Computed values

compound & symmetry & system & method & remark & result \\
\hline
NbW4Mo & C2/m & +1.5% uniaxial strain along [010] & TPSS & - & density of states within about 0.2 eV of the Fermi level 0.400 states/eV per atom \\
1T-palladium diselenide & P$\bar{3}$m1 & +0.75% shear strain between [0001] and [1-100] & DFT (r2SCAN) & - & density of states within about 0.2 eV of the Fermi level 0.372 states/eV per atom; mean Fermi velocity 4.993 10⁵ m/s; energy relative to the unstrained cell 0.055 meV/atom; shear stress 0.082 GPa \\
InAgSb & Fmmm & - & hybrid DFT (HSE06) & - & density of states within about 0.2 eV of the Fermi level 0.352 states/eV per atom \\
PbSi$_{5}$ & Imm2 & - & DFT-LDA & - & density of states within about 0.2 eV of the Fermi level 0.058 states/eV per atom \\
MgLaNi2P2 & P-3m1 & -1.5% biaxial strain in the (11-20) plane, other dimensions held & MS0 & - & density of states within about 0.2 eV of the Fermi level 0.416 states/eV per atom; energy relative to the unstrained cell 6.975 meV/atom; mean in-plane stress, positive in tension -4.721 GPa \\
ordered Hf$_{0.5}$Zr$_{0.5}$Mo$_{2}$ & F$\bar{4}$3m & - & MS2 & - & density of states within about 0.2 eV of the Fermi level 0.525 states/eV per atom \\
D022 Ni$_{3}$V & - & +1.5% biaxial strain in the (001) plane, other dimensions held & TM & - & density of states within about 0.2 eV of the Fermi level 0.660 states/eV per atom; mean Fermi velocity 2.696 10⁵ m/s; energy relative to the unstrained cell 8.055 meV/atom; mean in-plane stress, positive in tension 7.816 GPa \\
Ba$_{2}$Al$_{6}$BiSb (barium aluminum bismuth antimonide) & Amm2 & - & rMS-RPBEl & - & density of states within about 0.2 eV of the Fermi level 0.345 states/eV per atom \\
L12 AgPt$_{3}$ & Pm$\bar{3}$m & - & BEEF-vdW & - & density of states within about 0.2 eV of the Fermi level 0.996 states/eV per atom; Drude plasma energy (mean over directions) 6.167 eV; resistivity times mean free path, ρλ (mean over directions) 6.993 10⁻¹⁶ Ω m² \\
NbWO5 & Amm2 & - & DFT (PBEsol) & - & density of states within about 0.2 eV of the Fermi level 0.542 states/eV per atom \\
TaRh2Zn & Pmmm & - & DFT (PBEsol) & - & density of states within about 0.2 eV of the Fermi level 0.495 states/eV per atom; mean Fermi velocity 5.066 10⁵ m/s; shear modulus (Hill average) 86.03 GPa; Young's modulus (Hill average) 229.2 GPa; Drude plasma energy (mean over directions) 5.375 eV; resistivity times mean free path, ρλ (mean over directions) 10.03 10⁻¹⁶ Ω m² \\
V2Se3 & R-3c & - & DFT (PBEsol) & not the ground state; doubtful & density of states within about 0.2 eV of the Fermi level 0.771 states/eV per atom; shear modulus (Hill average) 37.59 GPa; Young's modulus (Hill average) 101.1 GPa; elastic constant C11 121.1 GPa; elastic constant C12 91.57 GPa; elastic constant C13 101.9 GPa \\
AlY$_{3}$ & Pm$\bar{3}$m & - & DFT (r2SCAN) & - & density of states within about 0.2 eV of the Fermi level 1.170 states/eV per atom; mean Fermi velocity 3.154 10⁵ m/s; Drude plasma energy (mean over directions) 3.805 eV; resistivity times mean free path, ρλ (mean over directions) 13.00 10⁻¹⁶ Ω m² \\
In$_{3}$Rh$_{2}$Zr$_{3}$ & P$\bar{6}$2m & - & WC & - & density of states within about 0.2 eV of the Fermi level 0.463 states/eV per atom \\
Nb4Mo3Pt & Pmmm & +4.5% biaxial strain in the (001) plane & rev-vdW-DF2 & - & density of states within about 0.2 eV of the Fermi level 0.741 states/eV per atom; energy relative to the unstrained cell 58.63 meV/atom; mean in-plane stress, positive in tension 11.98 GPa \\
Ga$_{3}$NPAs & P3m1 & at 10 GPa & rev-vdW-DF2 & - & density of states within about 0.2 eV of the Fermi level 0.085 states/eV per atom \\